First-principles data

DFT-PBEsol gives Mn3Cu [Pmmn, #59] (constrained to the Ni3Cu lattice) (remark: doubtful) an average distance from each atom to its closest neighbor of 2.439 Å and a mean distance d_avg of the 12 nearest atoms from the Mn site of 2.466 Å. HSE06+BSE predicts that NaScAs2O7 [C2, #5] ((001) in-plane biaxial strain of -1%) has an E_B of the lowest-lying direct exciton of 1.050 eV, an optical gap (lowest bright exciton) of 4.846 eV and a BSE refractive index at 589 nm of 1.882. DFT-HSE06 gives SbSO [I4/mmm] (remark: doubtful) a computed bandgap of 0.37 eV. DFT (LDA) predicts that antifluorite potassium hexachlorostannate(IV) ((001) in-plane biaxial strain of -2%) has a strain energy per atom of 2.263 meV per atom and a mean biaxial stress (tension positive) of -0.775 GPa. PBEsol+SOC predicts that manganese monosilicide [P2_13, #198] (constrained to the WSi lattice) has a computed bandgap of 0.00 eV. rVV10 predicts that Si6H12N3OP [R3m, #160] has a shear modulus (VRH average) of 6.42 GPa, a VRH-averaged elastic modulus E of 16.42 GPa, a C11 of 19.46 GPa, a C12 of 5.90 GPa and a C13 of 10.13 GPa. DFT-r2SCAN gives chalcopyrite copper gallium selenide [I-42d, #122] (+1.6% biaxial strain in (110), no Poisson relaxation) a median photon energy hν for optical transitions of 3.954 eV, a strain energy per atom of 5.417 meV per atom and a mean biaxial stress (tension positive) of 2.467 GPa. DFT-r2SCAN gives Sr3Mg2As4 [C2/m, #12] a computed bandgap of 0.00 eV. HSE06+D3 predicts that WMoS4 [Pmma, #51] has an atomic volume of 17.8 A^3/atom. MS0 predicts that Sn3Hg3Se2Te4 [C2/m, #12] (C2/m site ordering, fraction of unlike pairs = 50%) (remark: doubtful: it includes the strain energy of another functional's geometry) has a ΔH_f of -0.19 eV/atom. DFT-PBEsol predicts that Nb3Co3Pt2 [Pmm2] has an electronic DOS in a window of about ±0.2 eV centered on the Fermi energy of 1.010 states/eV per atom, a spin polarisation in the vicinity of the Fermi level of -22.07 % and a largest local spin magnetic moment μ_spin of 1.465 μB. PET-OMat-S (machine-learned potential) gives Lu5HfN6 [C2/m, #12] a ΔH_f of -1.95 eV/atom. DD-RSH-CAM predicts that NaLaRuH6 [F-43m, #216] has a computed bandgap of 4.60 eV. PET-OMAD-S (machine-learned potential) predicts that CaSn2Bi2 [R-3m] has a bulk elastic modulus of 37 GPa. PBEsol+SOC predicts that C15 TaCo2 has a net magnetic moment μ of 0.23 Bohr magnetons per atom. DSH predicts that Mg2Cu4SiGeS6Se2 [Cm, #8] (at 10 GPa) has a computed bandgap of 2.97 eV. DFT-PBEsol predicts that CaIrRhO6 [P-31m, #162] (constrained to the SrIrRhO6 lattice) has a net magnetic moment μ of 0.22 Bohr magnetons per atom. DFT-r2SCAN gives YAl2Hf3C5N [P1, #1] (constrained to the YSc2Hf3C5N lattice) an average distance from each atom to its closest neighbor of 2.174 Å and a mean distance d_avg of the 6 nearest atoms from the Al site of 2.384 Å. DFT-HSE06 predicts that MoIr3Co2 [C2/m, #12] has an electronic DOS in a window of about ±0.2 eV centered on the Fermi energy of 0.483 states/eV per atom, a spin polarisation in the vicinity of the Fermi level of -16.91 % and a largest local spin magnetic moment μ_spin of 2.012 μB. LAK predicts that Ti2RuFeO6 [Cm, #8] (remark: doubtful: it includes the strain energy of another functional's geometry) has a ΔH_f of -2.28 eV/atom. DFT-r2SCAN gives In4AsSb3 [Pc, #7] a theoretical density of 5.574 g/cm³, an average distance from each atom to its closest neighbor of 2.742 Å, a cell length a of 7.891 Å, a lattice constant b of 9.133 Å, a lattice parameter c of 7.881 Å and an interaxial angle β in the conventional cell of 109.3 degrees. LAK gives InGa6As6Sb [R3m, #160] (at 8 GPa) a computed smallest direct gap of 0.798 eV. DFT (LDA) gives Cs2SiH6 [Fm-3m, #225] (+2% [001] uniaxial strain) an electron effective mass m* of 0.41 m₀. PBEsol+DMFT predicts that CuPbOS [P4/nmm, #129] has a long-time d-shell moment in the paramagnet (maximum over sites) of 0.022 μB, a largest unscreened (instantaneous) d-shell local moment of 0.426 μB and a ratio of the quasiparticle effective mass to the band mass of 1.010.